{"formula": "(110)-oriented germanium in which every top surface atom carries one H atom", "case": "etch step (*Ge)(*GeH)2Ge• + Cl2(g) → (*Ge)(*GeH)2GeCl + Cl(g) (the dangling bond taking Cl from Cl2), cell area 1.36 nm²", "xc": "rev-vdW-DF2//r2SCAN+rVV10", "remark": "not checked against measurements; other bonds change too", "desorption energy of the gas-phase product [eV]": 1.69}
{"formula": "Al2O3(1-102) (α phase, clean surface)", "case": "etch step *OH + *OH → *O + H2O(g) (H2O forming from OH and a neighbouring OH; once the site has reacted with 2 HF), cell area 1.22 nm²", "xc": "r2SCAN+rVV10", "remark": "not checked against measurements; a better way to the gas may need less; the product is barely a minimum", "desorption energy of the gas-phase product [eV]": 2.48}
{"formula": "F-terminated Si(100)-(2×1) (one F per dimer atom)", "case": "etch step (*Si)2SnF2 → the surface without it + SnF2(g) (SnF2 leaving; once the site has reacted with 1 F2; Sn in place of the reacting Si atom), cell area 1.18 nm²", "xc": "rev-vdW-DF2//r2SCAN+rVV10", "remark": "r2SCAN+rVV10 missed its lab check on desorption; the product is barely a minimum", "desorption energy of the gas-phase product [eV]": 0.74}
{"formula": "clean monoclinic WO3(001) surface", "case": "etch step *W + *OH + HCl(g) → *W-Cl + H2O(g) (HCl turning OH into H2O; once the site has reacted with 1 HCl), 1.08 nm² supercell", "xc": "rev-vdW-DF2//r2SCAN+rVV10", "remark": "not checked against measurements; a better way to the gas may need less", "product desorption energy [eV]": 2.11}
{"formula": "dimerized Si0.5Ge0.5(100)-2×1 with one H adsorbed at each end of every dimer", "case": "reaction Si-H* + Sn(NMe2)4 → Si-Sn(NMe2)3* + HNMe2 (ligand exchange on a hydrogen-ended surface), 1.22 nm² supercell", "xc": "ωB97M-V//r2SCAN+rVV10", "remark": "not checked against measurements; includes a rearrangement after desorption; one random arrangement of the alloy", "desorption energy of the gaseous product [eV]": -0.12}
{"formula": "clean In0.5Ga0.5As(110) surface", "case": "etch step *Ga + *AsH2 + HBr(g) → *Ga-Br + AsH3(g) (HBr turning AsH2 into AsH3, with its Br going to Ga; once the site has reacted with 2 HBr), cell area 1.46 nm²", "xc": "r2SCAN+rVV10", "remark": "not checked against measurements; a better way to the gas may need less; includes a rearrangement after desorption; the alloy is an ordered stand-in", "desorption energy of the gas-phase product [eV]": 0.10}
{"formula": "amorphous SiO2 film surface carrying 4.1 fluorine atoms per nm²", "case": "etch step (*O)SiF3 + Cl(g) → *O• + SiClF3(g) (Cl• breaking the last Si-O back bond, from the Si side; once the site has reacted with 2 HF), initial first coordination shell of one Si: F at 1.56, 1.57, 1.57 Å and O at 1.60 Å, in-plane cell area 1.45 nm²", "xc": "HSE06-D3(BJ)//r2SCAN+rVV10 with a CCSD(T) cluster correction", "remark": "not checked against measurements; one patch of a glass that a learned potential made; one site of one small amorphous model; the surface is metastable, as it has a lower form", "product desorption energy [eV]": 0.52}
{"formula": "InF3(01-12)", "case": "ligand transfer F* + BBr3 → Br* + BFBr2, which hands Br to a top In atom (originally bonded to 6 F), 1.17 nm² cell", "xc": "rev-vdW-DF2//r2SCAN+rVV10", "remark": "not checked against measurements; includes a rearrangement after desorption", "product desorption energy [eV]": -0.03}
{"formula": "adsorbate-free bixbyite In2O3(111)", "case": "etch step *OH + *OH → *O + H2O(g) (H2O forming from OH and a neighbouring OH; once the site has reacted with 2 HBr), cell area 1.78 nm²", "xc": "r2SCAN+rVV10", "remark": "not checked against measurements; a better way to the gas may need less; the product is barely a minimum", "desorption energy of the gas-phase product [eV]": 1.33}
{"formula": "4H-SiC(0001):H (1 H per top Si)", "case": "etch step (*C)3Si• + Cl2(g) → (*C)3SiCl + Cl(g) (the dangling bond taking Cl from Cl2), cell area 0.98 nm²", "xc": "HSE06-D3(BJ)//r2SCAN+rVV10 with a ωB97M-V cluster correction", "remark": "not checked against measurements; its electronic state is in doubt; on the hexagonally stacked one of this polytype's two terraces", "desorption energy of the gas-phase product [eV]": 0.16}
{"formula": "otherwise hydrogen-covered InN(0001) surface", "case": "reaction NH3(g) + C2H5* → NH2* + C2H6(g) (exchange with a surface group; the molecule's H atom bonds to the surface group's C atom, and the rest of the molecule stays on the surface) at a surface In atom, fractional H surface coverage 0.75, In-H at a neighbouring site, slab supercell with 1.30 nm² surface area per side", "xc": "HSE06-D3(BJ)//r2SCAN+rVV10", "remark": "not checked against measurements; includes a rearrangement after desorption", "desorption energy of the gaseous product [eV]": -0.06}
{"formula": "clean GaSb(110) surface", "case": "etch step *SbH2 + *SbH → *Sb + SbH3(g) (SbH3 forming from SbH2 and a neighbouring SbH; once the site has reacted with 3 HCl), cell area 1.58 nm²", "xc": "rev-vdW-DF2//r2SCAN+rVV10", "remark": "not checked against measurements; a better way to the gas may need less; includes a rearrangement after desorption; other bonds change too", "desorption energy of the gas-phase product [eV]": 0.45}
{"formula": "hydroxylated m-ZrO2(-111) slab carrying 4.5 bridging OH groups per square nanometre", "case": "reaction O-H* + (O)2Zr(NEtMe)2* → (O)3Zr(NEtMe)* + HNEtMe (later ligand exchange; following O-H* + Zr(NEtMe)4 → O-Zr(NEtMe)3* + HNEtMe and then O-H* + O-Zr(NEtMe)3* → (O)2Zr(NEtMe)2* + HNEtMe; the grafted Zr is bonded to four O of the surface), cell area 1.33 nm²", "xc": "HSE06-D3(BJ)//r2SCAN+rVV10", "remark": "not checked against measurements; may be largely strain", "desorption energy of the gas-phase product [eV]": 1.57}
{"formula": "β-Si3N4(0001) surface with 6.0 F atoms and 6.0 NH groups per nm²", "case": "etch step (*N)2(*NH)SiF + HF(g) + H2O(g) → (*N)(*NH)SiF2 + *NH + H2O(g) (HF breaking the Si-N back bond (to *N), with H2O as the proton's relay), cell area 1.50 nm²", "xc": "rev-vdW-DF2//r2SCAN+rVV10", "remark": "not checked against measurements; a better way to the gas may need less", "desorption energy of the gas-phase product [eV]": 0.41}
{"formula": "hydroxylated monoclinic HfO2(-111) with 2.3 terminal OH, 2.3 bridging OH and 2.3 H2O per nm²", "case": "reaction O-H* + ZrCp(NMe2)3 → O-Zr(C5H5)(NMe2)2* + HNMe2 (first ligand exchange), 1.31 nm² supercell", "xc": "HSE06-D3(BJ)//r2SCAN+rVV10", "remark": "not checked against measurements; includes a rearrangement after desorption", "desorption energy of the gaseous product [eV]": -0.42}
{"formula": "clean InP(110)", "case": "etch step *PH2 + *PH → *P + PH3(g) (PH3 forming from PH2 and a neighbouring PH; once the site has reacted with 3 HBr), 1.47 nm² supercell", "xc": "RPBE//r2SCAN+rVV10", "remark": "not checked against measurements; a better way to the gas may need less; other bonds change too; the reference surface relaxed to a lower form", "product desorption energy [eV]": 0.47}
{"formula": "clean TiO2-terminated (001) surface of tetragonal SrTiO3", "case": "etch step *OH + *OH → *O + H2O(g) (H2O forming from OH and a neighbouring OH; once the site has reacted with 2 HCl), 1.21 nm² supercell", "xc": "ωB97M-V//r2SCAN+rVV10", "remark": "not checked against measurements; a better way to the gas may need less", "product desorption energy [eV]": 1.36}